First-principles data

compound  symmetry  case  method  average volume per atom [Å3/atom]
Pd2ScHg  Fm-3m  -  SevenNet-l3i5 (machine-learned potential)  17.9
TiTaN2  P3m1  -  r²SCAN  12.6
MnFePtNi  P4mm, tetragonal  +3% biaxial strain in the (100) plane  MACE-MPA-0 (machine-learned potential)  13.8
InGa<sub>3</sub>Al<sub>2</sub>As<sub>6</sub>  P3m1, trigonal  +0.5% biaxial strain in the (11-20) plane  PBEsol  23.8
ordered PbS<sub>0.75</sub>Se<sub>0.25</sub>  R-3m, rhombohedral  -4.5% biaxial strain in the (0001) plane  PBEsol  25.2
BiAs<sub>3</sub>Se<sub>2</sub>Te<sub>4</sub>  Imm2, orthorhombic  -  revPBE  29.6
ordered Ge<sub>0.375</sub>Si<sub>0.625</sub>  Pm, monoclinic  -  GFN1-xTB (tight binding)  22.8
PtNi6  C2/m  spins ferromagnetic  PBEsol  11.2